First-principles data

According to r2SCAN+U, the lithium chromium chloride Li<sub>6</sub>CrCl<sub>8</sub> (I4/mmm, #139) has a NN Cr–Cl separation of 2.42 Å and a NN Li–Cl separation of 2.54 Å.

At the r²SCAN level, ZrTi2Pd (P4/mmm) shows a G of 55.3 GPa, an E of 145 GPa, a Poisson's ratio σ of 0.31, a D<sub>calc</sub> of 6.88 g/cm^3, a bulk modulus of elasticity of 125 GPa and an A<sub>U</sub> of 0.63.

At the r²SCAN level, RbAg2Ca2F7 (C2/m) shows a principal component of the electric field gradient at the rubidium site of -1.82 ×10²¹ V/m², a (V<sub>xx</sub> − V<sub>yy</sub>)/V<sub>zz</sub> at the Rb site of 0.43, a Rb NQCC (absolute value) of 5.88 MHz, a highest NQR transition frequency for Rb of 3.03 MHz, a principal component of the electric field gradient at the silver site of -4.40 ×10²¹ V/m² and a (V<sub>xx</sub> − V<sub>yy</sub>)/V<sub>zz</sub> at the Ag site of 0.59.

According to r2SCAN+rVV10, potassium silver indium chloride (K2AgInCl6) (P21/c, #14) has a Bader partial charge averaged over K sites of 0.87 e, a Bader partial charge averaged over Ag sites of 0.65 e, a Bader partial charge averaged over In sites of 1.72 e and a Bader partial charge averaged over Cl sites of -0.69 e.

According to r2SCAN+rVV10, the barium hafnium selenide BaHf<sub>4</sub>Se<sub>8</sub> (R-3m, #166) has a density of states at the Fermi level of 0.32 per eV per atom.

At the r2SCAN+U level, the nickel rhodium oxide NiRhO<sub>2</sub> (R-3m, #166) shows a Ni 3d PDOS at E<sub>F</sub> (states/eV/Ni atom) of 0.12, a Rh 4d PDOS at E<sub>F</sub> (states/eV/Rh atom) of 0.90 and an O 2p PDOS at E<sub>F</sub> (states/eV/O atom) of 0.20.

According to r2SCAN+rVV10, KPd<sub>2</sub>Bi<sub>2</sub> intermetallic (C2/m, #12) has a computed band gap E<sub>g</sub> of 0.00 eV.

According to r²SCAN, La<sub>4</sub>PdAu<sub>3</sub> intermetallic (Pmm2, #25) has a computed band gap E<sub>g</sub> of 0.00 eV.

At the r²SCAN level, BaSr<sub>2</sub>Au<sub>4</sub> intermetallic (I-42d, #122) shows a volume-normalized absorption cross section of a small nanosphere in water (400–700 nm) of 22 μm²/μm³ and a volume-normalized absorption cross section of a small nanosphere in water (700–1350 nm) of 13 μm²/μm³.

At the r2SCAN shifted to the HSE06 gap level, RbZr<sub>2</sub>(PO<sub>4</sub>)<sub>3</sub> (R-3c, #167) shows a RI at 589 nm (polarization ⊥ c) of 1.67 and a refractive index along the c axis at 589 nm of 1.70.

According to r2SCAN+rVV10, the francium plutonium selenide Fr<sub>2</sub>PuSe<sub>3</sub> (C2/m, #12) has an energy separation between the spin-up and spin-down valence band maxima of 0.30 eV and an opposite-spin conduction band edge above the CBM of 1.49 eV.

According to r2SCAN shifted to the HSE06 gap, CuFe2Rh3S8 (R3m) has a computed offset of the absorption onset above the band gap of 0.35 eV, a photon energy at which the direct absorption coefficient reaches 10 μm⁻¹ of 1.16 eV, a direct contribution to the absorption coefficient at 589 nm of 27 per μm and an ideal solar cell efficiency for a 0.5 μm thick absorber with direct absorption only of 18.3 %.

At the r²SCAN level, La<sub>2</sub>NiAu<sub>2</sub> intermetallic (C2/m, #12) shows a ρλ along the worst axis of 30.5 ×10⁻¹⁶ Ω m².

At the r2SCAN+U level, LiY2CrO6 (P21/c) shows a computed band gap E<sub>g</sub> of 0.61 eV.

According to r²SCAN, Ce6Mg23Ge (Fm-3m) has an ω<sub>p</sub> of 2.03 eV, a root-mean-square Fermi velocity of 2.37 ×10⁵ m/s, a λ × ρ<sub>0</sub> of 32.1 ×10⁻¹⁶ Ω m² and a spin polarization of the current of 5 %.

At the r2SCAN+rVV10 level, SiTeCl (C2/m, #12) shows a band center ε_3p − E<sub>VBM</sub> of occupied Cl states of -3.93 eV.

At the r²SCAN level, TiMnAu4 (P4/mmm) shows a Mn NQCC (absolute value) of 1.36 MHz and a highest NQR transition frequency for Mn of 0.408 MHz.

At the r2SCAN shifted to the HSE06 gap level, RbAl(SO4)2 (C2/m) shows a photon energy at which the direct absorption coefficient reaches 1 μm⁻¹ of 9.09 eV, a computed offset of the absorption onset above the band gap of 1.37 eV, a photon energy at which the direct absorption coefficient reaches 10 μm⁻¹ of 9.76 eV, a direct contribution to the absorption coefficient at 589 nm of 0.00 per μm and an ideal solar cell efficiency for a 0.5 μm thick absorber with direct absorption only of 0.0 %.

According to r2SCAN+rVV10, C<sub>6</sub>H<sub>4</sub>Br<sub>2</sub>O (P2<sub>1</sub>/c, #14) has a Br 4p PDOS per atom integrated over occupied states of 5.0 and a band center ε_4p − E<sub>VBM</sub> of occupied Br states of -2.20 eV.

According to r2SCAN+rVV10, the rubidium barium chloride RbBa<sub>2</sub>Cl<sub>5</sub> (Immm, #71) has a hole eff. mass (a direction) of 9.3 m₀ and a c-axis hole mass m<sub>h</sub>,c of 31 m₀.

According to r2SCAN+rVV10, La<sub>4</sub>AsN<sub>2</sub>Te<sub>2</sub> (C2/m, #12) has a volume per atom of 27.3 A^3/atom.

According to r²SCAN, V<sub>4</sub>CrCo intermetallic (P4/mmm, #123) has a V 3d PDOS per atom integrated over occupied states of 4.0, a band center ε_3d − E<sub>F</sub> of occupied V states of -1.75 eV, a Cr 3d PDOS per atom integrated over occupied states of 5.3, a band center ε_3d − E<sub>F</sub> of occupied Cr states of -1.68 eV, a Co 3d PDOS per atom integrated over occupied states of 7.7 and a band center ε_3d − E<sub>F</sub> of occupied Co states of -2.80 eV.

At the r2SCAN+rVV10 level, Ba<sub>2</sub>SnBi<sub>4</sub> intermetallic (I4/mmm, #139) shows a CIELAB lightness L* of 87, an a* (CIELAB colour) of -1, a b* coordinate in CIELAB colour space of 11 and a C* of 11.

At the r²SCAN level, SbAs<sub>2</sub>P (P4mm, #99) shows a hyperbolic bandwidth of 0.69 eV and an avg. Im ε<sub>inter</sub> for λ from 800 to 2500 nm of 127.